Calculated properties

[r2SCAN+rVV10] MgSe5Si2 (C2/m): ΔE_f = -0.73 eV atom⁻¹
[r2SCAN meta-GGA] Gd2MoO5 (P4/m): ΔE_f = -3.17 eV atom⁻¹
[r2SCAN+U] F3Fe (P41212): ΔE_f = -2.45 eV atom⁻¹; vs observed: F3Fe (R-3c): formation enthalpy -1042 kJ/mol (298 K)
[r2SCAN+rVV10] BClGeN2 (P1): ΔE_f = -0.91 eV atom⁻¹
[r2SCAN meta-GGA] LiS4ScZn2 (P3m1): ΔE_f = -1.47 eV atom⁻¹
[r2SCAN meta-GGA] HfIrO6Pt (Pmn21): ΔE_f = -1.76 eV atom⁻¹
[r2SCAN+rVV10] O5Sc2Sn (C2/c): ΔE_f = -3.11 eV atom⁻¹
[r2SCAN meta-GGA] Ru2SrTe5 (Pca21): ΔE_f = -0.66 eV atom⁻¹